formula & symmetry & case & functional & volume per atom [Å^3/atom] \\
\hline
Cr₂CoGa & #164 & - & r2SCAN meta-GGA & 12.6 \\
YIF₈ & #2 & - & r2SCAN+rVV10 & 14.1 \\
TiNiGe & Pnma & no spin & r2SCAN meta-GGA & 13.7 \\
Ba3HfO5 & Aem2 & - & r2SCAN meta-GGA & 18.0 \\
Ag₃NiNbO₅ & #2 & - & r2SCAN+U & 13.6 \\
HfCr₉ & #123 & - & r2SCAN+rVV10 & 13.7 \\
Ba₃Mn₄Zn₄As₄Te₅ & #119 & - & r2SCAN+rVV10 & 27.4 \\
CdSn₂Sb₂ & #141 & - & r2SCAN+rVV10 & 34.6 \\